1. monoclinic NaBaBO<sub>3</sub> (C2/m, no. 12): the Bethe-Salpeter equation for an X-ray absorption spectrum (on r²SCAN's bands) cross-section at the first peak of the B K edge by the Bethe-Salpeter equation 7.20 Mb